DFT results

Crystal; Symmetry; System; Functional; Result
Ca3PbGe2O8; C2; -; HSE06 hybrid DFT; "S-wave velocity of the polycrystalline material 2.678 km s⁻¹; θ_D from the mean sound velocity 365.9 K"
Cu2CdGeSTe3; Cm; -; HSE06 hybrid DFT; E_form -0.34 eV atom⁻¹
CsSrN₉; C2/c; S_N defect (site 2 of 5), 1/36 substitution; r2SCAN meta-GGA; "cell spin magnetic moment 1 Bohr magnetons; largest single-site spin moment (m_max) 0.215 Bohr magnetons"
NaAg₃TiTe₄; P-43m; Mg_Ag defect, 1/12 substitution; r2SCAN meta-GGA; "lattice constant a 6.604 Å; mean distance between the dopant and its 4 nearest neighbours 2.782 Å; change in average atomic volume 0.716 %"
Mg₆ZnIn₂; P-62m; -; r2SCAN+SOC; density of states within about 0.4 eV of the Fermi energy 0.364 states/eV per atom
Ti₂GaC MAX phase(10-10) surface; P6₃/mmc; 13.2-Å-thick slab; HSEsol; density of states within about 0.2 eV of the Fermi energy 0.359 states/eV per atom
Ta₄Nb₂TiC₇; Cm; -; r2SCAN+rVV10+SOC; density of states within about 0.4 eV of the Fermi energy 0.334 states/eV per atom
MgCdHgTe₃(010) surface; Cm; 4.6-Å-thick slab; HSE06 hybrid DFT; theoretical minimum direct band gap 2.716 eV